Task: estimate the r2SCAN meta-GGA result for HfLi3AuHg (P3m1) (remark: doubtful: the cell and its end members may not have kept one structure).
Answer: energy of mixing from HfAu4Hg and HfLi4Hg in the C2/m structure -264.2 meV/atom

Q: What does r2SCAN meta-GGA give for monoclinic HfLi₂Au₂Hg (Cm, #8) (remark: doubtful: the cell and its end members may not have kept one structure)?
A: The energy of mixing from HfAu4Hg and HfLi4Hg in the C2/m structure is -239.7 meV/atom.